Relaxed structures from a DFT study of these cases:
- an O vacancy with added F near the interface of amorphous ZrO2 on amorphous Al2O3
- an O vacancy near the interface of amorphous ZrO2 on amorphous Al2O3

They can include metastable forms and reference structures, such as a clean host or a free molecule. Learned potentials proposed many of the starting structures, and made any amorphous part.

A periodic cell (Al52FO157Zr40, charge +1), relaxed in r2SCAN:
250
Lattice="11 0 0 0 11 0 0 0 23.5601" pbc="T T T"
O 0.7 4.448 0.177
Zr 0.009 6.496 0.171
Al 3.215 7.032 0.295
Zr 4.602 2.153 0.447
O 7.179 7.226 0.436
Zr 1.097 9.402 0.408
O 2.304 0.074 0.607
O 9.579 3.053 0.562
O 3.705 5.311 0.645
Zr 8.094 1.748 0.837
O 10.109 8.237 1.043
Zr 8.059 8.89 1.042
Zr 4.478 9.919 1.152
O 1.639 7.471 1.355
O 8.624 10.91 1.377
O 7.408 4.932 1.588
O 4.386 7.664 1.56
O 0.843 1.891 1.673
O 6.336 9.774 1.771
O 4.338 0.968 2.031
O 4.985 3.565 2.032
Zr 5.329 5.675 1.971
O 10.187 5.811 2.104
Zr 0.006 3.747 2.19
O 0.714 9.783 2.394
O 6.939 1.54 2.592
Zr 2.052 0.541 2.784
O 3.293 9.791 2.803
O 1.616 4.3 3.082
Zr 10.634 8.025 3.059
O 8.508 8.903 3.103
Zr 8.299 5.312 3.389
O 6.654 6.668 3.367
Zr 2.985 7.856 3.375
O 3.949 6.058 3.477
Zr 7.441 10.723 3.494
Zr 5.171 2.292 3.62
O 9.495 3.583 3.6
O 1.219 7.049 3.977
O 3.259 1.562 4.114
O 9.086 0.743 4.161
O 6.932 3.896 4.203
O 9.376 6.927 4.391
O 6.011 9.503 4.442
O 0.958 0.732 4.476
O 4.398 3.812 4.733
Zr 2.658 4.904 4.657
Zr 7.446 7.907 4.87
Zr 8.346 2.488 5.026
O 10.859 8.956 4.964
O 6.498 1.391 5.153
O 3.415 8.278 5.292
Zr 10.386 10.832 5.509
O 8.399 9.724 5.586
O 1.757 3.354 5.663
O 7.501 5.957 5.699
Zr 2.335 1.387 5.99
Zr 5.818 4.712 5.984
Zr 10.903 7.137 6.051
O 1.586 5.887 6.167
Zr 4.786 9.438 6.17
O 4.165 0.402 6.255
O 10.009 1.956 6.282
O 10.17 5.18 6.302
O 4.138 5.835 6.462
O 7.679 3.449 6.714
O 6.511 8.293 6.667
O 1.3 10.846 6.771
O 4.838 3.239 7.204
Zr 0.708 4.134 7.237
Zr 5.753 1.417 7.434
O 1.084 8.089 7.439
Zr 8.465 5.263 7.54
Zr 2.879 6.92 7.637
O 9.329 7.361 7.633
Zr 7.818 9.69 7.566
O 9.911 10.443 7.55
O 7.775 0.806 7.666
O 1.526 2.321 7.923
O 5.822 10.351 7.913
O 6.404 5.296 7.972
O 3.76 8.751 7.991
Zr 9.529 1.633 8.258
O 9.97 3.762 8.428
Zr 0.726 9.873 8.443
O 1.52 5.492 8.542
O 3.958 1.012 8.817
Zr 5.066 4.235 9.027
O 6.164 2.438 9.223
O 4.073 6.089 9.416
O 10.951 0.734 9.516
O 8.393 9.339 9.499
Zr 4.302 10.08 9.535
O 8.566 5.626 9.569
Zr 2.259 1.798 9.753
O 3.181 3.675 9.779
O 2.174 10.454 9.816
Zr 9.443 7.489 9.901
O 0.045 8.741 10.046
O 8.903 2.218 10.13
O 5.795 8.537 10.159
O 2.277 7.458 10.296
Zr 2.099 5.391 10.483
O 0.77 3.786 10.62
Zr 9.578 4.106 10.619
O 5.837 10.998 10.645
Zr 5.684 1.929 11.121
O 5.593 4.088 11.069
O 10.622 6.129 11.085
Zr 4.48 7.31 11.056
Zr 7.279 9.666 11.186
Zr 10.153 0.9 11.449
O 3.751 1.605 11.404
O 3.681 9.168 11.449
Zr 1.561 9.019 11.542
O 8.44 7.9 11.602
O 1.291 1.493 11.706
O 8.178 0.414 11.943
O 8.238 4.524 12.164
O 3.248 5.979 12.201
O 6.159 6.613 12.213
O 10.164 2.773 12.271
Al 0.869 3.222 12.327
Al 6.51 4.881 12.289
O 10.93 10.169 12.287
Al 2.746 1.289 12.842
Al 10.755 6.362 12.851
O 6.485 2.201 12.967
O 1.121 7.536 13.003
Al 7.536 7.409 13.118
O 0.663 4.852 13.176
O 6.945 9.16 13.173
O 2.11 10.547 13.382
Al 8.112 1.416 13.533
O 2.243 2.983 13.457
O 9.098 6.393 13.701
O 4.226 0.74 13.834
Al 2.73 6.711 13.758
O 9.788 0.804 13.864
Al 0.302 10.761 14.02
Al 8.401 4.635 14.142
O 6.612 4.701 14.064
O 3.551 8.282 14.133
Al 5.624 1.603 14.406
Al 3.568 10.097 14.42
O 8.657 2.909 14.477
O 7.018 0.532 14.733
Al 1.531 4.235 14.739
O 4.37 5.954 14.679
Al 6.844 9.759 14.841
O 6.75 7.382 14.918
O 0.855 1.323 14.961
Al 10.224 2.208 15.089
O 1.931 5.975 15.195
Al 4.897 7.617 15.173
Al 5.368 4.682 15.297
O 10.79 9.758 15.388
O 10.879 3.925 15.513
O 5.171 9.56 15.465
O 5.213 2.883 15.554
O 8.217 9.229 15.824
O 3.043 10.89 15.945
Al 2.269 1.535 15.951
O 2.521 3.407 15.981
O 8.448 5.276 15.991
Al 8.174 7.364 16.081
O 9.959 7.164 16.373
O 9.629 1.268 16.492
Al 9.311 10.473 16.529
Al 10.299 5.298 16.612
Al 0.007 8.544 16.625
O 4.212 7.435 16.847
Al 2.427 6.423 16.897
F 1.672 8.127 16.936
O 5.825 4.944 17.061
Al 4.31 10.396 17.181
Al 5.484 2.483 17.31
O 5.264 0.813 17.434
O 7.235 2.914 17.489
Al 7.602 4.72 17.472
O 0.8 5.781 17.511
O 2.281 1.805 17.639
Al 8.454 1.678 17.708
O 7.306 7.206 17.666
Al 2.504 3.597 17.798
O 10.329 9.694 17.826
O 7.983 10.994 17.794
O 3.226 5.281 17.995
Al 5.545 7.652 18.018
O 9.727 4.479 18.148
O 5.448 9.387 18.235
O 4.321 3.196 18.533
O 2.903 10.342 18.468
Al 4.877 4.992 18.644
Al 6.868 10.23 18.9
Al 2.292 0.892 19.042
O 1.248 3.713 19.08
Al 0.205 5.189 19.148
O 7.67 5.138 19.214
O 9.038 2.073 19.28
O 5.287 6.586 19.372
Al 8.05 6.988 19.424
Al 10.631 10.452 19.397
O 0.593 0.903 19.528
O 9.802 6.956 19.659
O 7.655 8.846 19.686
Al 8.847 3.835 19.752
Al 2.533 9.405 19.871
O 0.769 9.211 20
O 1.134 6.259 20.245
O 6.616 0.383 20.286
O 2.618 1.973 20.372
Al 0.807 2.558 20.393
O 5.303 4.388 20.418
O 3.087 7.881 20.381
Al 3.903 3.155 20.538
Al 0.102 7.648 20.605
O 9.396 10.81 20.565
Al 8.192 1.28 20.701
O 10.363 4.038 20.726
O 7.806 3.054 21.03
O 3.635 10.3 20.975
Al 2.693 6.248 21.095
O 7.304 6.917 21.131
Al 5.768 6.012 21.169
O 2.943 4.453 21.381
Al 7.323 8.646 21.416
Al 5.184 0.166 21.47
O 4.98 2.139 21.549
Al 4.133 8.604 21.69
Al 6.322 3.382 21.828
O 5.75 9.295 21.792
O 4.4 6.812 22.039
O 0.432 2.356 22.15
O 0.149 8.044 22.34
Al 9.512 10.66 22.325
O 8.422 1.02 22.479
Al 10.322 3.772 22.61
O 6.406 4.995 22.557
O 8.479 9.261 22.579
O 1.965 6.281 22.742
O 9.408 5.421 22.907
O 0.069 10.915 23.062
O 5.011 0.261 23.243
Al 2.468 4.465 23.168
O 3.162 8.792 23.224
Al 1.249 1.452 23.503
O 6.513 2.622 23.48
O 2.737 2.694 23.453
Al 7.737 5.637 23.517

A periodic cell (Al52FO157Zr40, charge +1), relaxed in r2SCAN:
250
Lattice="11 0 0 0 11 0 0 0 23.5601" pbc="T T T"
Al 3.299 7.118 0.138
O 0.728 4.473 0.182
Zr 0.045 6.523 0.238
Zr 4.644 2.211 0.441
Zr 1.113 9.444 0.386
O 7.122 7.244 0.454
O 2.322 0.121 0.582
O 9.621 3.059 0.555
O 3.758 5.385 0.576
Zr 8.142 1.742 0.819
Zr 8.057 8.906 1.037
O 10.092 8.252 1.077
Zr 4.496 9.956 1.073
O 1.69 7.538 1.314
O 8.649 10.902 1.357
O 4.401 7.746 1.456
O 7.436 4.973 1.607
O 0.87 1.921 1.67
O 6.339 9.81 1.757
Zr 5.356 5.749 1.924
O 4.356 1.025 2.004
O 5.008 3.628 2.014
O 10.233 5.825 2.138
Zr 0.025 3.767 2.209
O 0.748 9.81 2.397
O 6.966 1.569 2.566
O 3.331 9.835 2.739
Zr 2.089 0.568 2.775
O 1.643 4.31 3.089
Zr 10.637 8.074 3.083
O 8.498 8.929 3.111
Zr 2.98 7.903 3.295
Zr 8.308 5.331 3.418
O 3.95 6.116 3.411
O 6.659 6.694 3.376
Zr 7.429 10.752 3.486
Zr 5.2 2.34 3.601
O 9.51 3.595 3.608
O 1.237 7.072 3.951
O 3.311 1.563 4.125
O 9.099 0.742 4.158
O 6.95 3.9 4.21
O 9.397 6.956 4.405
O 0.98 0.755 4.466
O 6.03 9.538 4.452
Zr 2.689 4.96 4.642
O 4.42 3.868 4.711
Zr 7.461 7.935 4.875
Zr 8.362 2.486 5.025
O 10.887 8.973 4.984
O 6.514 1.393 5.12
O 3.433 8.349 5.215
Zr 10.403 10.85 5.518
O 8.431 9.722 5.614
O 1.812 3.388 5.67
O 7.543 5.959 5.682
Zr 2.345 1.403 5.981
Zr 5.846 4.731 5.98
Zr 10.929 7.145 6.063
O 1.621 5.911 6.173
Zr 4.786 9.456 6.16
O 4.158 0.424 6.322
O 10.025 1.95 6.285
O 10.215 5.17 6.303
O 4.17 5.879 6.457
O 7.718 3.46 6.714
O 6.517 8.305 6.664
O 1.297 10.86 6.766
O 4.889 3.269 7.203
Zr 0.757 4.142 7.246
O 1.121 8.098 7.445
Zr 5.76 1.434 7.485
Zr 8.504 5.257 7.533
O 9.381 7.331 7.644
Zr 7.822 9.705 7.576
O 9.919 10.46 7.577
O 7.785 0.82 7.678
Zr 2.908 6.918 7.657
O 1.56 2.314 7.927
O 5.837 10.352 7.934
O 6.442 5.337 7.951
O 3.773 8.751 7.982
Zr 9.557 1.627 8.267
Zr 0.741 9.88 8.442
O 10.02 3.752 8.45
O 1.533 5.514 8.56
O 4.045 1.047 8.931
Zr 5.119 4.285 9.034
O 6.213 2.479 9.236
O 10.985 0.744 9.536
O 4.096 6.112 9.482
O 8.378 9.276 9.503
Zr 4.318 10.067 9.542
O 8.582 5.6 9.571
O 3.24 3.657 9.704
Zr 2.239 1.795 9.794
O 2.188 10.478 9.782
Zr 9.469 7.455 9.908
O 0.072 8.703 10.034
O 8.935 2.193 10.146
O 5.76 8.507 10.238
O 2.303 7.431 10.419
Zr 2.187 5.327 10.483
O 0.882 3.709 10.648
Zr 9.6 4.085 10.622
O 5.856 10.98 10.681
Zr 5.591 1.914 11.086
O 5.551 4.071 11.084
O 10.624 6.047 11.116
Zr 4.416 7.364 11.211
Zr 7.288 9.625 11.207
O 3.645 9.253 11.438
Zr 10.161 0.9 11.476
O 3.67 1.655 11.462
O 8.466 7.844 11.612
Zr 1.537 9.001 11.572
O 1.265 1.436 11.787
O 8.202 0.355 11.954
O 8.189 4.479 12.152
O 3.236 5.845 12.236
O 10.185 2.817 12.273
Al 6.466 4.855 12.291
O 6.149 6.586 12.272
O 10.898 10.116 12.276
Al 0.908 3.193 12.38
Al 2.724 1.194 12.913
O 6.444 2.107 12.937
Al 10.781 6.278 12.875
O 1.124 7.466 13.031
Al 7.576 7.35 13.119
O 7 9.1 13.204
O 0.734 4.808 13.254
O 2.066 10.448 13.419
Al 8.086 1.354 13.524
O 2.225 2.879 13.579
O 4.248 0.555 13.747
O 9.114 6.286 13.718
O 9.825 0.817 13.803
Al 2.663 6.604 13.781
O 3.74 8.119 13.868
Al 0.266 10.676 14.035
Al 8.36 4.536 14.07
O 6.564 4.59 14.063
Al 5.578 1.481 14.361
Al 3.538 9.946 14.412
O 8.636 2.841 14.469
O 7.009 0.471 14.742
O 4.306 5.823 14.719
Al 1.547 4.082 14.852
O 6.814 7.255 14.904
Al 6.849 9.705 14.861
Al 4.984 7.498 15.047
O 0.832 1.176 15.101
Al 10.217 2.123 15.084
Al 5.306 4.526 15.271
O 1.911 5.829 15.343
O 10.613 9.674 15.321
O 5.166 9.431 15.422
O 10.848 3.856 15.52
F 1.828 8.507 15.513
O 5.153 2.731 15.57
O 8.166 9.154 15.906
O 3.152 10.869 15.928
O 8.412 5.168 16.004
Al 8.256 7.33 16.07
Al 2.174 1.321 16.219
O 2.366 3.172 16.186
O 10.095 7.058 16.309
O 9.6 1.207 16.465
Al 10.167 5.233 16.474
Al 0.321 8.451 16.479
Al 9.378 10.36 16.545
Al 2.707 6.486 16.83
O 4.308 7.36 16.767
O 5.708 4.892 17.024
Al 4.32 10.278 17.184
Al 5.46 2.344 17.339
Al 7.427 4.705 17.411
O 7.201 2.865 17.467
O 5.325 0.67 17.595
O 7.354 7.079 17.637
Al 8.454 1.635 17.686
O 1.504 7.527 17.66
O 10.525 9.674 17.749
O 8.065 10.943 17.834
O 2.476 1.505 17.935
Al 2.535 3.341 17.963
O 3.078 5.177 17.982
Al 5.626 7.588 17.961
O 10.172 4.736 18.123
O 5.516 9.292 18.16
O 2.897 9.97 18.346
O 4.351 3.157 18.558
Al 4.774 4.956 18.625
Al 6.84 10.245 18.854
Al 2.073 8.565 18.959
O 7.787 5.066 19.092
O 9.107 2.134 19.224
O 1.258 3.59 19.22
O 5.253 6.541 19.292
Al 2.674 0.438 19.431
Al 8.048 6.972 19.421
Al 10.705 10.364 19.377
Al 0.184 5.008 19.514
O 7.637 8.838 19.638
O 0.852 0.635 19.722
Al 8.812 3.818 19.806
O 9.719 6.914 19.835
O 0.679 9.019 19.949
O 3.051 7.894 20.224
O 6.685 0.417 20.252
O 1.129 6.259 20.264
Al 1.041 2.265 20.419
O 5.333 4.414 20.402
O 2.775 1.936 20.478
O 9.452 10.823 20.52
Al 3.965 3.184 20.616
Al 8.254 1.265 20.665
Al 0.011 7.598 20.711
O 3.763 10.586 20.716
O 10.223 4.194 20.809
O 7.803 3.021 21.016
Al 2.719 6.307 21.085
O 7.226 6.921 21.076
Al 5.7 6.045 21.173
Al 5.274 0.256 21.439
O 2.986 4.506 21.373
Al 7.256 8.663 21.364
Al 3.977 8.857 21.413
O 5.069 2.205 21.603
O 5.678 9.341 21.686
Al 6.381 3.422 21.87
O 4.338 6.915 21.961
O 0.46 2.4 22.109
Al 9.522 10.636 22.289
O 8.455 1.018 22.448
O 0.127 8.074 22.404
O 8.428 9.266 22.54
Al 10.347 3.816 22.63
O 6.402 5.045 22.565
O 1.961 6.316 22.719
O 9.421 5.472 22.975
O 3.13 8.897 23.066
O 0.063 10.947 23.053
O 5.081 0.315 23.218
Al 2.495 4.518 23.161
O 2.769 2.746 23.445
Al 1.27 1.498 23.502
O 6.583 2.68 23.514
Al 7.744 5.676 23.54

A periodic cell (Al52FO157Zr40, charge +2, net moment 1 μB), relaxed in HSE06:
250
Lattice="11 0 0 0 11 0 0 0 23.5601" pbc="T T T"
Al 7.73 5.685 0.004
Al 3.257 7.149 0.141
O 0.691 4.512 0.182
Zr 0 6.557 0.224
Zr 4.6 2.228 0.447
Zr 1.075 9.482 0.422
O 7.088 7.232 0.53
O 2.272 0.156 0.599
O 9.581 3.083 0.561
O 3.725 5.421 0.572
Zr 8.1 1.776 0.838
O 10.051 8.282 1.069
Zr 7.997 8.91 1.053
Zr 4.453 9.988 1.098
O 1.624 7.572 1.31
O 8.571 10.926 1.389
O 4.348 7.772 1.471
O 7.401 4.967 1.621
O 0.845 1.96 1.678
O 6.289 9.815 1.767
Zr 5.325 5.773 1.923
O 4.322 1.043 2.007
O 4.971 3.642 2.017
O 10.19 5.845 2.112
Zr 10.991 3.804 2.196
O 0.694 9.849 2.392
O 6.936 1.586 2.588
O 3.265 9.848 2.735
Zr 2.057 0.601 2.773
O 1.59 4.333 3.109
Zr 10.598 8.102 3.071
O 8.463 8.936 3.109
Zr 2.951 7.913 3.3
Zr 8.275 5.336 3.41
O 3.906 6.122 3.393
O 6.628 6.685 3.393
Zr 7.414 10.762 3.471
Zr 5.182 2.355 3.596
O 9.479 3.611 3.592
O 1.197 7.127 3.949
O 3.293 1.579 4.121
O 9.066 0.742 4.163
O 6.942 3.909 4.216
O 9.376 6.962 4.387
O 0.975 0.752 4.469
O 6.034 9.553 4.459
Zr 2.696 4.932 4.623
O 4.427 3.876 4.715
Zr 7.452 7.942 4.866
Zr 8.346 2.493 5.007
O 10.853 8.982 4.974
O 6.49 1.427 5.14
O 3.449 8.348 5.2
Zr 10.389 10.858 5.498
O 8.427 9.716 5.608
O 1.816 3.374 5.663
O 7.531 5.971 5.692
Zr 2.345 1.396 5.967
Zr 5.858 4.725 5.986
Zr 10.948 7.14 6.016
O 1.638 5.904 6.137
Zr 4.79 9.448 6.152
O 4.157 0.411 6.309
O 10.011 1.931 6.266
O 10.241 5.179 6.295
O 4.187 5.872 6.453
O 7.745 3.475 6.686
O 6.521 8.32 6.65
O 1.296 10.866 6.758
O 4.904 3.251 7.201
Zr 0.77 4.131 7.219
Zr 5.757 1.408 7.446
O 1.131 8.085 7.41
Zr 8.524 5.252 7.497
Zr 7.823 9.716 7.546
Zr 2.918 6.904 7.612
O 9.407 7.308 7.625
O 9.924 10.458 7.553
O 7.783 0.815 7.658
O 1.605 2.32 7.919
O 5.834 10.349 7.926
O 6.454 5.286 7.962
O 3.795 8.724 7.978
Zr 9.566 1.607 8.237
O 10.049 3.721 8.41
Zr 0.747 9.868 8.398
O 1.592 5.475 8.524
O 4.021 0.991 8.912
Zr 5.141 4.23 9.021
O 6.185 2.419 9.225
O 0.015 0.723 9.499
O 8.627 5.569 9.524
O 4.111 6.061 9.456
O 8.4 9.256 9.451
Zr 4.349 10.036 9.535
Zr 2.297 1.785 9.766
O 3.253 3.636 9.758
Zr 9.495 7.433 9.836
O 2.205 10.393 9.795
O 0.083 8.708 9.997
O 8.97 2.178 10.105
O 5.791 8.494 10.199
Zr 2.181 5.325 10.443
O 2.314 7.399 10.368
O 0.861 3.738 10.628
Zr 9.633 4.059 10.568
O 5.876 10.948 10.686
O 10.648 6.049 11.04
Zr 5.643 1.883 11.097
O 5.612 4.036 11.066
Zr 4.471 7.289 11.103
Zr 7.336 9.605 11.148
Zr 10.226 0.87 11.427
O 3.736 1.602 11.46
O 8.473 7.797 11.526
Zr 1.58 9.022 11.468
O 3.691 9.142 11.467
O 1.321 1.449 11.735
O 8.284 0.323 11.916
O 8.265 4.482 12.12
O 10.197 2.748 12.233
O 6.156 6.555 12.248
Al 0.897 3.192 12.342
Al 6.538 4.828 12.258
O 3.245 5.917 12.254
O 10.993 10.137 12.27
Al 10.727 6.282 12.793
Al 2.761 1.228 12.908
O 6.517 2.075 12.929
O 1.017 7.52 12.982
Al 7.609 7.325 13.057
O 7.1 9.074 13.123
O 0.679 4.819 13.215
O 2.156 10.468 13.429
Al 8.169 1.331 13.485
O 2.207 2.902 13.536
Al 2.47 6.699 13.648
O 9.119 6.308 13.685
O 4.261 0.67 13.849
O 9.869 0.755 13.856
O 6.648 4.575 14.019
Al 0.353 10.67 14.033
Al 8.441 4.535 14.053
O 3.531 8.075 14.15
Al 5.69 1.486 14.393
O 8.702 2.827 14.441
Al 3.644 10.001 14.422
O 7.104 0.435 14.708
Al 1.547 4.079 14.804
Al 6.94 9.665 14.767
O 6.829 7.276 14.861
O 0.89 1.175 15.101
Al 10.259 2.1 15.094
O 4.488 5.719 15.058
Al 5.019 7.554 15.075
O 2.019 5.83 15.181
O 5.254 9.418 15.221
Al 5.624 4.465 15.402
O 10.83 9.63 15.367
O 10.883 3.819 15.531
O 5.35 2.699 15.661
O 8.253 9.134 15.84
O 8.419 5.189 15.965
O 3.163 10.787 15.987
O 2.44 3.197 16.146
Al 8.206 7.25 16.067
Al 2.233 1.337 16.204
Al 3.309 5.993 16.405
O 10.007 7.029 16.429
O 9.65 1.227 16.515
Al 10.193 5.119 16.59
Al 9.26 10.45 16.551
Al 10.939 8.495 16.657
O 4.348 7.418 16.792
O 5.92 4.829 17.147
F 1.488 8.034 17.418
Al 4.239 10.379 17.36
Al 5.557 2.352 17.455
O 7.282 2.834 17.631
Al 7.687 4.652 17.569
O 0.639 5.607 17.601
O 5.346 0.679 17.723
O 7.358 7.114 17.659
O 8 0.006 17.803
Al 8.561 1.666 17.793
O 10.305 9.71 17.808
O 2.508 1.536 17.92
O 3.294 5.125 17.911
Al 2.576 3.373 17.951
Al 5.638 7.612 18.009
O 9.536 4.352 18.11
O 5.457 9.318 18.158
O 2.831 10.077 18.444
O 4.411 3.134 18.642
Al 4.958 4.921 18.71
Al 6.768 10.32 18.838
O 1.131 3.667 19.026
Al 2.055 8.67 19.012
Al 0.043 5.15 19.327
O 7.608 5.114 19.305
O 5.274 6.572 19.345
O 9.161 2.033 19.377
Al 10.612 10.42 19.426
Al 2.569 0.559 19.498
Al 7.983 6.96 19.469
O 7.575 8.865 19.617
O 0.749 0.714 19.703
O 9.738 6.784 19.682
Al 8.77 3.799 19.812
O 0.575 9.003 19.868
O 1.105 6.297 20.213
O 3.012 7.943 20.225
O 6.648 0.424 20.295
O 2.613 2.092 20.44
Al 0.845 2.427 20.358
O 5.281 4.449 20.498
Al 3.896 3.232 20.648
O 9.382 10.757 20.6
Al 8.213 1.252 20.741
O 10.265 4.167 20.738
Al 10.95 7.569 20.678
O 3.657 10.68 20.773
O 7.757 3.01 21.034
Al 2.667 6.337 21.085
Al 5.696 6.102 21.219
O 7.223 7.01 21.152
Al 7.195 8.757 21.346
O 2.916 4.555 21.378
Al 3.912 8.909 21.442
Al 5.208 0.298 21.46
O 4.988 2.229 21.621
O 5.602 9.396 21.655
Al 6.332 3.452 21.874
O 4.29 6.962 21.964
O 0.4 2.421 22.117
O 0.014 8.063 22.355
Al 9.47 10.628 22.363
O 8.43 1.029 22.505
Al 10.316 3.84 22.623
O 6.395 5.073 22.585
O 8.324 9.3 22.587
O 1.911 6.366 22.719
O 9.392 5.481 22.945
O 3.082 8.935 23.088
O 0.025 10.948 23.074
O 5.028 0.333 23.237
Al 2.455 4.556 23.164
O 2.737 2.781 23.446
Al 1.231 1.541 23.504
O 6.534 2.681 23.514
